Computed values

amorphous In-Ga-Zn oxide (In:Ga:Zn = 2:1:1), O atom (bonded to 2 In and 2 Zn; 2.95 Å from the defect) at interstitial H (charge -1; as a hydroxyl; nearest metals Ga at 2.3 Å, Ga at 2.4 Å, Zn at 2.6 Å, Zn at 2.6 Å and Zn at 2.6 Å) by r²SCAN (remark: such values missed their lab check; a learned potential made the glass; it may ionize in a larger cell; metals trap two of the electrons, and in HSE06 such forms are almost never as stable as charge +1) => quadrupole coupling C_Q of ¹⁷O -1.54 MHz, field-gradient asymmetry η 0.89
amorphous oxide of In and Zn in the atomic ratio 5:1, O atom (bonded to 3 In and 1 Zn; to 2 In and 2 Zn without the defect; 2.75 Å from the defect) at an O vacancy holding two H (charge 0; as two H on metals; the missing O was bonded to 4 In and 1 Zn; nearest metals Zn at 1.7 Å, In at 2.4 Å, In at 2.6 Å, In at 2.7 Å and In at 2.7 Å) by r²SCAN (remark: such values missed their lab check; a learned potential made the glass) => quadrupole coupling C_Q of ¹⁷O -2.22 MHz, field-gradient asymmetry η 0.28
amorphous InGaZnO4, O atom (bonded to 1 In, 1 Ga and 1 Zn at 1.86 to 2.11 Å), defect-free, quenched sample 8 by r2SCAN with semicore states (remark: such values missed their lab check; a learned potential made the glass) => quadrupole coupling C_Q of ¹⁷O 4.36 MHz
amorphous In-Ga-Zn-O (In:Ga:Zn = 1:1:2), O atom (bonded to 2 In and 1 Ga at 1.90 to 2.09 Å), defect-free quenched configuration #4 by LAK on r2SCAN geometries (remark: such values missed their lab check; a learned potential made the glass) => quadrupole coupling C_Q of ¹⁷O 4.76 MHz
amorphous In-Ga-Zn oxide (In:Ga:Zn = 3:1:1), O atom (bonded to 1 In and 2 Ga; 1.65 Å from the defect) at an O vacancy holding two H (charge +2; as one H on metal and a hydroxyl; the missing O was bonded to 3 In and 1 Ga; nearest metals Ga at 1.7 Å, In at 2.3 Å, In at 2.6 Å, In at 2.9 Å and In at 3.3 Å) by LAK on r2SCAN geometries (remark: such values missed their lab check; a learned potential made the glass) => quadrupole coupling C_Q of ¹⁷O 3.48 MHz
amorphous oxide of Ga and Zn in the atomic ratio 1:5, O atom (bonded to 1 Ga and 2 Zn; 3.54 Å from the defect) at an O vacancy holding two H (charge 0; as two H on metals; the missing O was bonded to 4 Zn; nearest metals Zn at 1.7 Å, Zn at 1.8 Å, Zn at 2.8 Å, Zn at 2.9 Å and Zn at 3.7 Å) by HSE06 on r2SCAN geometries (remark: such values missed their lab check; a learned potential made the glass; the sign means little, as η is near 1) => quadrupole coupling C_Q of ¹⁷O -5.38 MHz
amorphous In-Zn oxide (In:Zn = 1:2), O atom (bonded to 2 In and 2 Zn at 1.98 to 2.36 Å), defect-free, quenched sample 1 by r2SCAN with semicore states (remark: such values missed their lab check; a learned potential made the glass) => quadrupole coupling C_Q of ¹⁷O 2.16 MHz
amorphous In-Ga-Zn-O (In:Ga:Zn = 10:1:1), O atom (bonded to 4 In at 2.13 to 2.38 Å), defect-free quenched configuration #4 by LAK on r2SCAN geometries (remark: such values missed their lab check; a learned potential made the glass; the sign means little, as η is near 1) => quadrupole coupling C_Q of ¹⁷O -2.85 MHz
amorphous In-Ga-Zn-O (In:Ga:Zn = 3:1:2), O atom (bonded to 3 In and 1 Ga at 1.89 to 2.32 Å), defect-free quenched configuration #6 by r²SCAN (remark: such values missed their lab check; a learned potential made the glass) => quadrupole coupling C_Q of ¹⁷O 1.62 MHz, field-gradient asymmetry η 0.53
amorphous In-Ga-Zn-O (In:Ga:Zn = 5:1:6), O atom (bonded to 2 In and 2 Zn at 1.95 to 2.27 Å), defect-free quenched configuration #1 by HSE06 on r2SCAN geometries (remark: such values missed their lab check; a learned potential made the glass) => quadrupole coupling C_Q of ¹⁷O 1.16 MHz
amorphous In-Ga-Zn oxide (In:Ga:Zn = 4:2:3), O atom (bonded to 2 In and 1 Zn; 2.97 Å from the defect) at an O vacancy holding one H (charge +1; as H on metal; the missing O was bonded to 2 In and 2 Zn; nearest metals Zn at 1.8 Å, Zn at 1.9 Å, In at 2.0 Å, In at 2.6 Å and In at 3.7 Å) by HSE06 on r2SCAN geometries (remark: such values missed their lab check; a learned potential made the glass) => quadrupole coupling C_Q of ¹⁷O -5.36 MHz
amorphous oxide of In and Ga in the atomic ratio 1:1, O atom (bonded to 1 In and 2 Ga; to 1 In and 3 Ga without the defect; 2.20 Å from the defect) at an O vacancy holding two H (charge +2; as one H on metal and a hydroxyl; the missing O was bonded to 1 In and 2 Ga; nearest metals In at 2.0 Å, Ga at 2.2 Å, Ga at 2.2 Å, Ga at 3.2 Å and In at 3.3 Å) by r²SCAN (remark: such values missed their lab check; a learned potential made the glass; the structure isn't a minimum in HSE06) => quadrupole coupling C_Q of ¹⁷O 4.22 MHz, field-gradient asymmetry η 0.89
amorphous In-Ga-Zn-O (In:Ga:Zn = 3:2:1), O atom (bonded to 3 In and 1 Zn at 2.01 to 2.23 Å), defect-free quenched configuration #2 by r²SCAN (remark: such values missed their lab check; a learned potential made the glass) => quadrupole coupling C_Q of ¹⁷O 3.97 MHz, field-gradient asymmetry η 0.22
a-Ga2O3, O atom (bonded to 3 Ga at 1.91 to 1.95 Å), defect-free quenched configuration #2 by HSE06 on r2SCAN geometries (remark: such values missed their lab check; a learned potential made the glass) => quadrupole coupling C_Q of ¹⁷O 4.94 MHz
amorphous In-Ga-Zn-O (In:Ga:Zn = 2:1:3), O atom (bonded to 1 In, 1 Ga and 1 Zn; 3.61 Å from the defect) at an O vacancy holding two H (charge +2; as one H on metal and a hydroxyl; the missing O was bonded to 1 In and 3 Zn; nearest metals Zn at 1.7 Å, Zn at 2.2 Å, Zn at 2.2 Å, In at 2.5 Å and Zn at 3.0 Å) by r²SCAN (remark: such values missed their lab check; a learned potential made the glass) => quadrupole coupling C_Q of ¹⁷O 4.20 MHz, field-gradient asymmetry η 0.72
amorphous oxide of Ga and Zn in the atomic ratio 1:2, O atom (bonded to 1 Ga and 2 Zn; 2.59 Å from the defect) at an O vacancy (charge +2; the missing O was bonded to 1 Ga and 2 Zn; nearest metals Zn at 2.1 Å, Ga at 2.5 Å, Zn at 2.5 Å, Ga at 2.6 Å and Ga at 3.7 Å) by LAK on r2SCAN geometries (remark: such values missed their lab check; a learned potential made the glass) => quadrupole coupling C_Q of ¹⁷O 4.11 MHz